{"compound": "CdO6Sc2Sn", "space_group": "P-3m1", "method": "MACE-MPA-0+D3(BJ) (machine-learned potential)", "compression modulus [GPa]": 91}
{"compound": "rock-salt CsBr", "space_group": "Fm-3m", "system": "-3% biaxial strain in the (001) plane", "experiment": "unstrained CsBr (Pm-3m): band gap 7.3 eV", "method": "PBEsol+D3(BJ)", "theoretical smallest direct gap [eV]": 4.751}
{"compound": "Al2AsP", "space_group": "R3m", "system": "+3.6% (0001) biaxial strain", "method": "PET-OMat-S (machine-learned potential)", "cell volume per atom [Å^3/atom]": 23.4}
{"compound": "KMgP", "space_group": "P4/nmm", "method": "PW91", "E_form [eV per atom]": -0.75}
{"compound": "CoFeNiPt", "space_group": "Pmm2", "system": "+1.6% [010] uniaxial strain, lateral dimensions fixed", "method": "DFT-r2SCAN", "theoretical energy gap [eV]": 0.00}
{"compound": "GeO6Sr2Ti", "space_group": "Fm-3m", "system": "fixed Sr2ZrGeO6 cell", "method": "DFT-PBEsol", "mean NN distance [Å]": 2.128, "⟨d_NN⟩ (Ti site, 6-fold coordination) [Å]": 2.003}
{"compound": "AlCoCu", "space_group": "Imma", "method": "DFT-PBE", "magnetic moment per atom [μB per atom]": 0.30}
{"compound": "ZnCdSn4O6", "space_group": "Cm", "system": "+1.5% biaxial strain in the (010) plane, other dimensions held", "method": "DFT-PBE", "mean NN distance [Å]": 2.161, "shortest O–neighbor distance in the first coordination shell [Å]": 2.089, "largest O–ligand distance in the first coordination shell [Å]": 2.346}
{"compound": "Co4Hf5Ni", "space_group": "P4/mmm", "system": "+2% (001) biaxial strain", "method": "DFT (LDA)", "density of states within about 0.2 eV of the Fermi energy [states/eV per atom]": 0.996, "largest atomic spin magnetic moment [Bohr magnetons]": 0.000}
{"compound": "AlN6Sc5", "space_group": "Cm", "method": "PET-OMAD-S (machine-learned potential)", "remark": "without LO-TO splitting", "highest-frequency Γ mode without LO–TO splitting [1/cm]": 689}
{"compound": "PZT 50/50", "space_group": "P4mm", "system": "-1% [100] uniaxial strain", "method": "MACE-MPA-0 (machine-learned potential)", "cell volume per atom [Å^3/atom]": 14.8}
{"compound": "scandium bismuthide", "space_group": "Fm-3m", "method": "DFT (LDA)", "cell volume per atom [Å^3/atom]": 25.4}